Calculated properties

Task: estimate the ωB97M-V//ωB97X-D3(BJ) result for gaseous Ge(OtBu) (name: (tert-butoxo)germanium) (remark: not checked against measurements).
Answer: first adiabatic ionization energy 6.11 eV

Task: estimate the RPBE at r²SCAN's lattice result for a nearest-neighbor F_O–C_Si pair in alpha-quartz O2Si (defect charge 0, C1 point symmetry).
Answer: average distance between the defect C atom and 3 neighboring O atoms 1.377 Å and F–Si bond length at the defect 1.593 Å

Task: estimate the DFT-r2SCAN result for a nearest-neighbor H_i–B_Si pair in zircon-type HfO4Si (lowest formation energy configuration for each q) (remark: the pair may not be bound; not checked against measurements).
Answer: P_min (q = -2, EF at VBM), lowest principal value of the elastic dipole tensor Pij (P > 0 for expansion) 0.5 eV, intermediate principal value of the elastic dipole tensor (positive = expansive) for charge state -2, Fermi level at the VBM 3.3 eV and maximum principal elastic dipole, charge -2, EF − E_VBM = 0 (positive for expansion) 12.2 eV

Q: What does HSE06 ΔSCF on r²SCAN geometries give for an O atom (neighbours Zn at 1.86 Å (which has 3 O), Zn at 1.93 Å (4 O), Zn at 1.94 Å (4 O); 3.38 Å from the defect) at an O vacancy holding one H (charge -1; as H on metal; the missing O was bonded to 2 In and 1 Zn; nearest metals Ga at 1.1 Å, Zn at 1.8 Å, Zn at 2.0 Å, In at 3.3 Å and Zn at 3.4 Å) in amorphous In-Ga-Zn oxide (In:Ga:Zn = 3:1:1) (remark: not checked against measurements; a learned potential made the glass; it may ionize in a larger cell; metals trap two of the electrons, and in HSE06 such forms are almost never as stable as charge +1; without the cell's charged background, about 0.2 eV higher per unit of positive charge)?
A: The core-electron binding energy shift ΔCEBE of O 1s from the O mean in the defect-free film is -0.62 eV.

Q: What does r²SCAN+rVV10 give for hexafluorobutadiene adsorbed on fluorinated α-Al2O3(0001), with 15.3 bridging F per nm² (adsorbed without dissociation, 0.73/nm²) (remark: not checked against measurements)?
A: The adsorption energy (negative if bound) is -0.45 eV.

Q: What does ωB97M-V/C-PCM//B3LYP-D4 give for Si–H bond breaking by F⁻ attack on Si(GeH3)2(SiH3)-H in water (cluster model for SiGe) (plus 3 explicit H2O, etchant conc. 1 M, proceeding associatively) (remark: this method missed its lab check)?
A: The ΔG‡ at 25 °C (maximum rise in G from the reactants or any prior minimum) is 128.6 kJ/mol and the common logarithm of the transition-state theory (TST) rate per bond per second in 1 molar etchant at 25 °C is -9.7.

Task: estimate the PBE0-D3(BJ)//ωB97X-D3(BJ) result for the gas-phase dissociative electron attachment e⁻ + ZnMe(OAc) → ZnMe⁻ + OAc (remark: not checked against measurements).
Answer: minimum energy thermochemically required for the reaction at 0 K 3.56 eV

Q: What does LAK on r²SCAN geometries give for an O atom (bonded to 2 In, 1 Ga and 1 Zn; 2.79 Å from the defect) at an O vacancy (charge 0; the missing O was bonded to 1 In, 1 Ga and 1 Zn; nearest metals Ga at 1.6 Å, In at 2.4 Å, Zn at 2.5 Å, Zn at 2.8 Å and In at 3.0 Å) in amorphous InGaZnO4 (cooled at 270 K/ps) (remark: such values missed their lab check; a learned potential made the glass; it may ionize in a larger cell)?
A: The ¹⁷O quadrupolar coupling constant C_Q is 1.85 MHz.

Q: What does DFT-r2SCAN give for an O atom (bonded to 3 Ga; to 4 Ga without the defect; 3.12 Å from the defect) at an O vacancy (charge +2; the missing O was bonded to 1 In and 3 Ga; nearest metals In at 2.0 Å, Ga at 2.2 Å, Ga at 2.4 Å, Ga at 2.8 Å and Ga at 3.3 Å) in a-In-Ga-O (cation ratio In:Ga = 1:5) (remark: such values missed their lab check; a learned potential made the glass; includes a lasting rearrangement of the glass; the sign means little, as η is near 1)?
A: The ¹⁷O quadrupolar coupling constant C_Q is -4.24 MHz and the EFG asymmetry parameter η is 0.92.

Q: What does r²SCAN+rVV10 give for SiH4 on clean β-Si3N4(0001) (coverage 0.67 per nm², reacted: split into SiH3 (on N and Si) and H (on Si), 1 Si-H bond opened) (remark: not checked against measurements; the surface is metastable, as it has a lower form; other products may be lower)?
A: The adsorption energy of the reacted state relative to the gas-phase molecule (negative if exothermic) is -3.94 eV.

Task: estimate the r²SCAN-D4//ωB97X-D3(BJ) result for gaseous Ag(MeCp) (name: (methylcyclopentadienyl)silver) (remark: not checked against measurements).
Answer: VIE 7.19 eV, AIE (cation rearranges) 6.85 eV, electron affinity at the fixed neutral geometry 1.19 eV, adiabatic EA 1.31 eV and vertical detachment energy (VDE) of the anion 1.55 eV

Q: What does transition-state theory on r²SCAN+rVV10 give for (1-ethyl-1,4-cyclohexadiene)(ethylbenzene)ruthenium adsorbed on a full inhibitor layer of butylphosphonic acid (bound by BuPO3H2 → PC4H10O3* + ½ H2; 5.6 per nm²) on clean (100) surface of TiN (in-plane cell area 1.78 nm², pressure of the gas 10 Pa) (remark: not checked against measurements; its electronic state is in doubt; with estimated vibrations)?
A: The log10 of the equilibrium fractional coverage of the molecular (non-dissociated) precursor state at 250 °C, ignoring its reactions is -11.1.

Task: estimate the transition-state theory on rev-vdW-DF2//r²SCAN+rVV10 result for the reaction [C4H10N]* + Hf(NMe2)4 → NMe2* + [C4H10N]Hf(NMe2)3 (Hf(NMe2)4 = tetrakis(dimethylamido)hafnium) at a full inhibitor layer of butylamine (bound by BuNH2 → C4H10N* + ½ H2; 6.1 per nm²) on bare W(110) (1.48 nm² cell, gas at 10 Pa) (remark: not checked against measurements; an inhibitor lifts off the surface, over an unknown barrier; from a constrained structure, not a true saddle; with estimated vibrations).
Answer: common logarithm of the forward reaction rate coefficient (per second, from the adsorbed state) at 250 °C -68.1

Q: What does DFT (LDA) give for a 5-layer stack of WS2 in AbA BcB AbA BcB CaC stacking (sites lettered from the bottom, anions in capitals) (remark: not checked against measurements)?
A: The in-plane lattice constant held at the single-layer value is 3.131 Å, the dipole potential step (upper vacuum relative to lower vacuum) is -159.3 mV and the vertical 2D polarization (up is positive) is -1.410 pC/m.

Q: What does transition-state theory on r²SCAN+rVV10 give for the reaction BuSH → C4H9S* + H* (by C-H scission; BuSH = butanethiol) on bare TiC(100) (1.21 nm² cell, gas at 10 Pa) (remark: this method missed its lab check on sticking probabilities; with estimated vibrations)?
A: The log10 of the prefactor of the reaction from the adsorbed state in s⁻¹ at 250 °C is 12.6 and the common logarithm of the forward reaction rate coefficient (per second, from the adsorbed state) at 250 °C is 2.2.

Q: What does optB88-vdW//rev-vdW-DF2 give for the reaction CH3CHCH2* → CH2CHCH2* + H* on Ir(211) precovered with 3.7 O per nm² (1.09 nm² cell) (remark: not checked against measurements)?
A: The ΔE of reaction with adsorbates at infinite separation is -0.24 eV.

Q: What does PBE0-D3(BJ)/SMD//B3LYP-D4 with 12 explicit outer waters give for the formation of [Ta(CH3O3S)(OH)4(H2O)] from [TaO(OH)3(H2O)2], CH3O3S⁻ and H⁺ in aqueous solution with release of H2O (ligand, in any protonation state: methanesulfonate) (remark: not checked against measurements, and ωB97M-V/SMD's mean absolute error on binding constants is 1.8 log units)?
A: The decimal logarithm of the equilibrium constant K at 25 °C is 3.5.

Task: estimate the rev-vdW-DF2 result for Al(CH3)2Cl on the Al-terminated CuAl2(001) slab (θ phase, initial Cu adatom density 21.9 per nm²) (in-plane cell area 1.46 nm²) (remark: this method missed its lab check on clean surfaces; the surface itself rearranges; the layer rearranges into a lower form than its reference; an adsorbed state may be short-lived; it may split as it lands; the layer has a lower arrangement that the search missed; the layer is metastable).
Answer: adsorption energy E_ads (negative = bound) -1.72 eV and adsorption energy difference from the bare surface (positive if weaker) -0.39 eV

Q: What does a collision-limit estimate on r²SCAN-D4//PBE0-D3(BJ) with Lindemann falloff give for the gas-phase reaction Al(EtCp)I2 → AlI2 + EtCp (remark: not checked against measurements)?
A: The log10 of the upper limit to the rate constant in s⁻¹ at 300 °C in 100 Pa of N2 is -6.7.

Task: estimate the r²SCAN ΔSCF on r²SCAN+rVV10 geometries result for a surface Mo atom (bonded to 10 Mo, and to Cl and B of the adsorbate; 0.1 Å above the adsorbate-free surface's top heavy atom; one of 3 alike) beside intact adsorbed BCl3 on bare Mo(110) (coverage 0.89 per nm²) (remark: its lab check passed, but had no case like this; at best metastable, as a reacted form is lower).
Answer: binding energy of the Mo 3d5/2 photoemission line (zero at the Fermi level, calibrated using one measured line) 227.86 eV, molybdenum 3d5/2 core-electron binding energy shift (ΔCEBE) from the same level in the substrate -0.03 eV, Mo 3d5/2 CLS in the initial-state approximation, relative to the substrate peak 0.12 eV and ΔBE_final(Mo 3d5/2) vs. substrate peak -0.15 eV

Task: estimate the r²SCAN with half a core hole result for a random O atom in amorphous InGaZnO_x (In/Ga/Zn molar ratio 2/1/2) (defect-free) (remark: such values missed their lab check; a learned potential made the glass).
Answer: O K-edge absorption onset averaged over the 5 sites bonded to 2 In and 2 Zn (0.25 Mb threshold, 1 eV broadening, calibrated to the measured ZnO peak) 531.72 eV, O K-edge absorption onset averaged over the 4 sites bonded to 3 In and 1 Zn (0.25 Mb threshold, 1 eV broadening, calibrated to the measured ZnO peak) 531.39 eV, onset energy E_onset of the O K absorption edge at 0.25 Mb (average of the 4 sites with a first coordination shell of 1 In, 1 Ga and 1 Zn, 1 eV broadening, calibrated against the measured ZnO peak) 531.92 eV, intensity-weighted mean energy of O K-edge absorption in the 528–548 eV range, averaged over 32 sites, with spectra broadened by 1 eV and calibrated to the measured peak of ZnO 538.71 eV, min E_centroid across 32 sites for O K-edge XAS (528–548 eV, 1 eV broadening, calibrated on the measured ZnO peak) 538.08 eV and center of gravity of the O K-edge absorption spectrum between 528 and 548 eV (broadened by 1 eV, calibrated against the measured peak of ZnO, highest of 32 sites) 539.42 eV

Q: What does r²SCAN-D4/SMD//B3LYP-D4 give for the wet-etch step in which aqueous F⁻ with NH4⁺ cleaves the Si-Si bond of Si(SiH3)F2-SiH3 (cluster model of Si) (3 more waters included explicitly, 1 mol dm⁻³ etchant with its components already associated, proceeds associatively) (remark: this method missed its lab check; the change with temperature is unreliable)?
A: The per-bond log10 TST rate (rate in s⁻¹) for 1 M preassociated etchant at T = 80 °C is 3.5.

Q: What does RPBE//rev-vdW-DF2 give for the step Al(CH3)2Cl(ad) + [Co(tmeda)Cl2](ad) → Al(CH3)2Cl2(ad) + [Co(tmeda)Cl](ad) at the Al/Co-terminated (110) face of CoAl (tmeda: tetramethylethylenediamine) (remark: may include the slab's own magnetism; close to its periodic image, so may depend on the cell's size; only an estimate, as no saddle converged; further bonds break past the saddle)?
A: The activation energy relative to the separately adsorbed reactants is 1.18 eV.

Task: estimate the RPBE result for N_i in Al2Au [Fm-3m] (remark: not checked against measurements).
Answer: E_f − E_f,min for N sites, Au-rich limit bounded by zero native defect formation energy 0.00 eV, E_f − E_f,min for N sites, Al-rich limit bounded by zero native defect formation energy 0.94 eV and formation energy relative to the most stable N site, at the midpoint of the chemical potential range 0.18 eV

Q: What does B2GP-PLYP-D3(BJ)//ωB97X-D3(BJ) give for the gas-phase dissociative electron attachment e⁻ + InMe(NCO) → InMe + NCO⁻ (remark: not checked against measurements)?
A: The minimum energy thermochemically required for the reaction at 0 K is -0.90 eV.

Task: estimate the LDA on r²SCAN+rVV10 geometries result for a short-circuited TiN(111)/Hf0.5Zr0.5O2(001)/TiN(111) capacitor with a polar Pca2_1 film and Ti-terminated electrodes (abrupt-interface monodomain model, ordered alloy 8 cation planes thick, TiN (rock salt) epitaxially strained to the film, P vs. cubic fluorite, added N coverage of 1/2 per outermost cation at the upper interface, P toward the upper interface) (remark: not checked against measurements; a band edge is near the Fermi level in r2SCAN+rVV10, so carriers may spill into the film; the reference film became distorted at an interface).
Answer: change in electron barrier height at the top interface relative to the stoichiometric interface -0.14 eV

Task: estimate the r²SCAN+rVV10 result for an orthorhombic (Pca2_1) Hf0.5Zr0.5O2(001) ferroelectric capacitor with W(110) electrodes at zero bias (8 cation planes thick, ordered alloy, bcc W strained to fit the film, abrupt single-domain model, polarization counted from cubic fluorite, with 1/2 O added for each outermost cation at its top interface, polarized toward the top interface, planes counted from the interface that the polarization points away from) (remark: not checked against measurements).
Answer: out-of-plane polar off-centering of cations relative to anions in cation plane 8 0.31 Å

Task: estimate the RPBE//r²SCAN+rVV10 result for the reaction PH3(g) → PH2* + H* (dissociative adsorption; PH2 goes to the Si atom and H to the C atom) at an atom of a step's edge and a top atom bonded to it (bare Si and bare C) on bilayer-stepped 4H-SiC(000-1), otherwise H-saturated (A = 2.62 nm² per surface cell) (remark: not checked against measurements).
Answer: ΔE_ads before reaction (negative if bound) -0.13 eV and energy of the product relative to the separated reactants -2.16 eV

Q: What does binary-encounter-Bethe (BEB) theory on Hartree-Fock orbitals with an ωB97M-V threshold give for gaseous NF (name: nitrogen monofluoride) (remark: not checked against measurements)?
A: The total EI cross section (200 eV) is 2.36 Å², the total EI cross section (500 eV) is 1.56 Å² and the total EI cross section (1000 eV) is 0.990 Å².

Q: What does r²SCAN+rVV10 give for the reaction Hf(OCH3)* + F* + CH3OH(g) → Hf(OCH3)2* + HF(g) at a top Hf atom (originally bonded to 5 F and 1 O) on amorphous HfO2 with 6.7 F per nm² (1.19 nm² cell) (remark: not checked against measurements; one patch of a glass that a learned potential made; the surface is metastable, as it has a lower form)?
A: The ligand uptake energy (negative = exothermic) is 0.06 eV.

Task: estimate the DFT-r2SCAN result for interstitial Ga in a-Si:H with 10 at.% H (net charge +1, mean of per-cell minimum-energy sites) (remark: a learned potential made the glass).
Answer: spin moment of the whole cell (N↑ − N↓) 0 μB

Task: estimate the r²SCAN+rVV10 result for TiO2 (brookite, 2 Ce in place of Ti per 8 f.u. cell) (one quasi-random cell, stress-free, space group Pc) (remark: not checked against measurements; the brookite cell's phonons weren't tested).
Answer: smallest lattice constant 5.298 Å, length of the intermediate cell axis 5.622 Å, longest lattice parameter 9.692 Å, volume per formula unit 36.08 Å3 and maximum displacement d_max from ideal sites 0.36 Å